Ba2SiTeSe3 in P21/m, No. 11
functional: r²SCAN
me*: 0.61 m_e

Rb4NaLiB2P4 in Cm, No. 8
functional: r²SCAN
me*: 0.67 m_e

BSiSbN4 in R3, No. 146
functional: r²SCAN
me*: 0.64 m_e

vacancy-ordered double perovskite Cs2PtCl6 in Fm-3m
functional: PBEsol
me*: 0.83 m_e

Zn4SeTe2S in Cm, No. 8
functional: HSE06
me*: 0.16 m_e

In3Al3P2As4 in P3m1
functional: PBEsol
me*: 0.06 m_e

HfTeHI in R3m, No. 160, [1-100]–[0001] shear strain: +6.75%
functional: rVV10
remark: doubtful
me*: 0.51 m_e

La2CCl2 in P-3m1, No. 164
functional: LDA+U
remark: doubtful: the gap is so narrow that the bands may be inverted
me*: 0.44 m_e